First-principles data

Compound	Case	Method	Remark	Result
α-cristobalite SiO₂(101) surface with 4.9 single silanol groups per nm²	band of the symmetric C-H stretch of CH2 bonded to C and Si (one mode per cell) at the reacting site after the step O-H* + Si(nPr)(OMe)3 → O-Si(nPr)(OMe)2* + MeOH, simulation cell of 1.6 nm²	r2SCAN+rVV10	the product may have lower forms	mean length of the stretching bonds 1.098 Å; Cartesian force constant between the bond's two atoms (along the bond) 28.8 eV/Å²
clean silicon (100) surface with p(2×2) dimer buckling	band of the antisymmetric C-H stretch of CH2 bonded to C and N (the higher in wavenumber of 2 such; one mode per cell) at the reacting site after the step Hf(NEtMe)4 → Hf(NEtMe)3* + NEtMe*, simulation cell of 1.2 nm²	r2SCAN+rVV10	the product may have lower forms	mean length of the stretching bonds 1.097 Å; Cartesian force constant between the bond's two atoms (along the bond) 28.4 eV/Å²
hydroxylated (1̄11) surface of monoclinic HfO₂ with 2.3 terminal OH/nm² and 2.3 bridging OH/nm²	band of the symmetric C-H stretch of CH3 bonded to Si (3 modes per cell) at the reacting site after the step O-H* + SiMe3Cl → O-SiMe3* + HCl, simulation cell of 1.3 nm²	GGA-PBEsol	the product may have lower forms	mean length of the stretching bonds 1.106 Å
β-Si3N4(0001) with 6.0 NH2 and 6.0 NH per nm²	band of the antisymmetric Si-N stretch of N bonded to Hf and two Si (one mode per cell) at the reacting site after the step N-HfCl3* + NH3 → N-HfCl2(NH2)* + HCl (earlier: HfCl4 binds at N-H and loses Cl as HCl), 1.5 nm² cell	GGA-PBEsol	the product may have lower forms	mean length of the stretching bonds 1.700 Å